Sc5NiCu4 in P4/mmm
functional: r2SCAN
absorption cross section per unit volume of a small sphere in water from 400 to 700 nm: 26 μm²/μm³
absorption cross section per unit volume of a small sphere in water from 700 to 1350 nm: 9.1 μm²/μm³

Cs3Cu5O4 in No. 14
functional: r2SCAN
energy above the ground-state hull: 0.0 meV atom⁻¹
cohesive energy per atom: 3.69 eV atom⁻¹
ρ: 4.69 g/cm3

Ca3Cu2Sn4 in No. 12
functional: r2SCAN
color coordinate L*: 75
CIE 1976 a* coordinate: 2
CIELAB b* (+ yellow, − blue): -4
colour coordinate C* (CIELAB): 4

Pt2Cu2Au in No. 65
functional: r2SCAN
minimum Pt–Cu interatomic distance: 2.63 Å
minimum Cu–Au interatomic distance: 2.71 Å

PrNi2Ge2 in No. 139
functional: r2SCAN
Pr 5d projected DOS at the Fermi level (states/eV per Pr atom): 0.76
Ni 3d projected DOS at the Fermi level (states/eV per Ni atom): 0.86
Ge 4s projected DOS at the Fermi level (states/eV per Ge atom): 0.042
Ge 4p projected DOS at the Fermi level (states/eV per Ge atom): 0.35

V4CuAlC2 in No. 187
functional: r2SCAN
avg. Bader charge (V): 1.14 e
avg. Bader charge (Cu): -0.67 e
avg. Bader charge (Al): -0.32 e
avg. Bader charge (C): -1.78 e

CsFeInF6 in No. 5
functional: r2SCAN+U
effective mass of electrons: 0.64 m_e

C8H12N2O8Zn in P21/c
functional: r2SCAN+rVV10 shifted to the HSE06 gap
refractive index n (λ → ∞): 1.73
ε∞: 3.00
n(589 nm): 1.78
optical birefringence (λ → ∞): 0.298
birefringence at 589 nm: 0.332
V-number: 21

La5Pd6 in No. 65
functional: r2SCAN
G-modulus: 17.3 GPa
Young's modulus of elasticity: 48.1 GPa
Poisson's ratio (μ): 0.39
ρ: 8.08 g/cm3
incompressibility K: 72.8 GPa
universal anisotropy index A^U: 0.46

BaPt2S4 in No. 11
functional: r2SCAN
energy separation between the two highest valence bands: 0.00 eV

PtVS2 in No. 194
functional: r2SCAN
bulk modulus B: 144 GPa

Ba2CoO4 in Cmcm
functional: r2SCAN+U
minimum Co–O interatomic distance: 1.78 Å
minimum Ba–O interatomic distance: 2.56 Å

LaPdGa11 in C2/m
functional: r2SCAN
La 5d projected DOS at the Fermi level (states/eV per La atom): 0.44
La 4f projected DOS at the Fermi level (states/eV per La atom): 0.19
Pd 4d projected DOS at the Fermi level (states/eV per Pd atom): 0.18
Ga 4s projected DOS at the Fermi level (states/eV per Ga atom): 0.098
Ga 4p projected DOS at the Fermi level (states/eV per Ga atom): 0.23

WO3 (tungstic oxide) in No. 14
functional: r2SCAN + SOC
spin-splitting energy ΔE (VB): 0.00 meV
k-linear spin-splitting coefficient of the valence band: 0.00 eV Å
spin-orbit-induced spin splitting in the conduction band: 0.00 meV
conduction band spin splitting parameter αc: 0.00 eV Å

LiPuO2(PO4) in No. 2
functional: r2SCAN
minimum P–O interatomic distance: 1.52 Å
minimum Pu–O interatomic distance: 1.75 Å
minimum Li–O interatomic distance: 2.00 Å

TiTaRhAu in No. 99
functional: r2SCAN
Ti 3d electron count per atom (filled states): 2.9
mean energy of the filled titanium 3d states measured from the Fermi level: -1.84 eV
Ta 5d electron count per atom (filled states): 3.9
mean energy of the filled tantalum 5d states measured from the Fermi level: -2.48 eV
Rh 4d electron count per atom (filled states): 8.3
mean energy of the filled rhodium 4d states measured from the Fermi level: -2.84 eV